Calculated properties

[r²SCAN] intermetallic Ba3Ag4In4 (#12): interband ε_2 at 3 eV = 6.9, interband ε_2 at 5 eV = 4.4
[r²SCAN] intermetallic Y2RhIr (#225) (remark: metallic, and in good metals electrons carry most of the heat): electronic thermal conductivity at room temperature from the Wiedemann–Franz law (PBEsol) = 120 W/(m·K), Pugh's ratio B/G = 3.31, longitudinal sound velocity = 4.28 km/s, shear sound velocity = 1.99 km/s, mean sound speed = 2.24 km/s, T_Debye = 246 K, glass limit of κ_lat = 0.63 W/(m·K)
[r²SCAN] intermetallic TiCo2Sn2 (#59): bulk modulus K = 136 GPa
[r²SCAN] intermetallic VCo2Pt6 (#12): main component V_zz of the EFG tensor at V = -2.71 ×10²¹ V/m², η_Q(V) = 0.50, V quadrupolar coupling constant C_Q (absolute value) = 3.41 MHz, highest-frequency V NQR line = 0.711 MHz, main component V_zz of the EFG tensor at Co = -2.30 ×10²¹ V/m², η_Q(Co) = 0.52